Computed values

Calculations on Ca3Bi2 (calcium bismuthide) in P-3m1 with HISS (remark: doubtful: it relaxed to a cell whose proportions differ from the given one's by over 8%) yield an average volume per atom of 36.0 Å³/atom. Calculations on ZrGeO4 (zirconium germanate) in I4_1/a (+4.5% equibiaxial strain in (001), other strain components zero) with GGA-PBEsol yield an E(ε) − E(0) of 68.57 meV/atom and an average in-plane stress (σxx + σyy)/2 (tensile > 0) of 21.21 GPa. Calculations on FrLaS2 in P63/mmc with SCAN+rVV10 yield a ΔEf of -2.19 eV per atom. With r²SCAN, we obtain for löllingite-type ruthenium diarsenide (+1% uniaxial strain parallel to [001]) an E(ε) − E(0) of 1.122 meV/atom and a uniaxial stress (tension positive) of 2.221 GPa.